| Compound | Symmetry | System | Functional | Remark | Result |
|---|---|---|---|---|---|
| inverse Heusler CoFe2Ge | - | substitutional copper on the cobalt site (Cu(Co)), 25% Cu substitution | WC | - | density of electronic states g(E) within roughly 0.4 eV on either side of the Fermi level 0.655 states/eV per atom; spin polarization P close to the Fermi level -15.29 %; total magnetization of the cell 19.4 μB; largest single-site spin moment (m_max) 2.489 μB |
| trigonal Ti6NO | P-31c | neutral vacancy on the oxygen sublattice (V(O)), 64-site supercell | r2SCAN | - | density of electronic states g(E) within roughly 0.4 eV on either side of the Fermi level 0.627 states/eV per atom |
| parkerite-type Bi2Ni3Se2 | - | - | r2SCAN | - | density of electronic states g(E) within roughly 0.4 eV on either side of the Fermi level 0.333 states/eV per atom |
| orthorhombic Co2Zr2TiHfSi4 | C222 | - | LDA | - | density of electronic states g(E) within roughly 0.4 eV on either side of the Fermi level 0.918 states/eV per atom; spin polarization P close to the Fermi level 7.57 %; largest single-site spin moment (m_max) 0.584 μB |
| orthorhombic AlLa3O | Cmcm | substitutional yttrium on the lanthanum site (Y(La)) (15-fold site), 1/18 substitution | PBEsol | - | density of electronic states g(E) within roughly 0.4 eV on either side of the Fermi level 0.846 states/eV per atom |
| monoclinic Mo3W | P2/m | - | PBEsol | - | density of electronic states g(E) within roughly 0.4 eV on either side of the Fermi level 0.625 states/eV per atom |
| Co5Pd4Ni | P3m1 | Pt substituting for Co (site 3 of 5), 20% Pt | BEEF-vdW | - | density of electronic states g(E) within roughly 0.4 eV on either side of the Fermi level 1.112 states/eV per atom; spin polarization P close to the Fermi level -65.21 %; total magnetization of the cell 9.599 μB; largest single-site spin moment (m_max) 1.985 μB |
| cubic Al16Ir7Ti6 | Fm-3m | substitutional arsenic on the aluminum site (As(Al)) (13-fold site), 1/16 substitution | AM05 | - | density of electronic states g(E) within roughly 0.4 eV on either side of the Fermi level 0.469 states/eV per atom |
| hexagonal ZrHfN2 | P-6m2 | substitutional niobium on the hafnium site (Nb(Hf)), 1/9 substitution | HSE06 | - | density of electronic states g(E) within roughly 0.4 eV on either side of the Fermi level 0.213 states/eV per atom |
| monoclinic Al8Mo2Ti | Cm | - | PBEsol | - | density of electronic states g(E) within roughly 0.4 eV on either side of the Fermi level 0.449 states/eV per atom |
| cubic AlAg2Ti | Fm-3m | - | vdW-DF2 | - | density of electronic states g(E) within roughly 0.4 eV on either side of the Fermi level 0.838 states/eV per atom |
| tetragonal ZnRh3 | I4/mmm | substitutional mercury on the zinc site (Hg(Zn)), 1/8 substitution | r2SCAN+SOC | - | density of electronic states g(E) within roughly 0.4 eV on either side of the Fermi level 0.851 states/eV per atom |
| tetragonal GaRh6Hf | P4/mmm | neutral antisite rhodium on the hafnium sublattice (Rh(Hf)), 32-site supercell | PBEsol | - | density of electronic states g(E) within roughly 0.4 eV on either side of the Fermi level 0.950 states/eV per atom |
| trigonal Hf5S6Te4 | P3m1 | - | LDA | doubtful: the average over energy may be far from the value at the Fermi level itself, and can even change the other way | density of electronic states g(E) within roughly 0.4 eV on either side of the Fermi level 0.277 states/eV per atom |
| tetragonal Ga3AgPt4Ca2 | P-4m2 | neutral vacancy on the platinum sublattice (V(Pt)) (site 3 of 3), 40-site supercell | optB88-vdW | - | density of electronic states g(E) within roughly 0.4 eV on either side of the Fermi level 0.363 states/eV per atom |
| orthorhombic Al13Co4 | Pnnm | substitutional mercury on the aluminum site (Hg(Al)) (site 8 of 15), 1/78 substitution | r2SCAN | - | density of electronic states g(E) within roughly 0.4 eV on either side of the Fermi level 0.290 states/eV per atom |
| In4AlGa3N2As6 | Cm | - | r2SCAN | - | density of electronic states g(E) within roughly 0.4 eV on either side of the Fermi level 0.046 states/eV per atom; formation energy referenced to the Pmm2 phases of In2Al2NAs3 and In2Ga2NAs3 0.699 meV per atom |
| monoclinic Bi2Cs3 | C2/c | substitutional tin on the bismuth site (Sn(Bi)), 12.5% Sn substitution | PBEsol | - | density of electronic states g(E) within roughly 0.4 eV on either side of the Fermi level 0.842 states/eV per atom |
| tetragonal Zn4PtHf5 | P4/mmm | substitutional aluminum on the zinc site (Al(Zn)) (next to 8 Hf, 1 Pt and 5 Zn), 1/16 substitution | HISS | - | density of electronic states g(E) within roughly 0.4 eV on either side of the Fermi level 0.407 states/eV per atom |
| hexagonal Ga3AlPd2Sc3 | P-6 | - | PBEsol | - | density of electronic states g(E) within roughly 0.4 eV on either side of the Fermi level 0.410 states/eV per atom |
| Sr7Bi3O2 | I4/mmm | Pb substituting for Sr (site 3 of 3), 1 in 14 | PBEsol | - | density of electronic states g(E) within roughly 0.4 eV on either side of the Fermi level 0.308 states/eV per atom |
| monoclinic InAu4Sb | P2/c | substitutional nickel on the gold site (Ni(Au)) (site 1 of 2), 1/16 substitution | PBEsol | - | density of electronic states g(E) within roughly 0.4 eV on either side of the Fermi level 0.369 states/eV per atom |
| orthorhombic ZnNi4Y2As3 | C222 | substitutional copper on the nickel site (Cu(Ni)) (site 2 of 3), 1/12 substitution | r2SCAN+rVV10 | - | density of electronic states g(E) within roughly 0.4 eV on either side of the Fermi level 0.483 states/eV per atom |
| CaCu2Sb2O4Se2 | C2/m | Ge substituting for Sb, 1 in 8 | rVV10 | - | density of electronic states g(E) within roughly 0.4 eV on either side of the Fermi level 0.371 states/eV per atom |